DFT results

monoclinic SnGeSi4O12 (C2, monoclinic), under biaxial strain of +2% in the (001) plane
functional: HSE06@PBE
computed minimum direct band gap: 5.507 eV